Computed values

AlCl4 on Al-terminated NiAl(100) / optB88-vdW//rev-vdW-DF2 (remark: the same calculation in rev-vdW-DF2 missed its lab check; some starts fell apart, so it may be short-lived) / formation energy E_f with respect to solid aluminum and gaseous HCl and H2 -7.78 eV
GaAs (F-43m), interstitial F at the As core of the Lomer edge dislocation, Burgers vector 1/2⟨110⟩, line along ⟨110⟩, glide plane (001), core structure: 5/7 ring, one defect per 16.0 Å of line / DFT (r2SCAN) (remark: the crystal between the cell's cores is strongly sheared) / nearest-neighbour distance of F in the bulk, charge state -1 2.30 Å / net charge on the fluorine atom from Löwdin population analysis, for the bulk defect with total charge -1 -0.52 e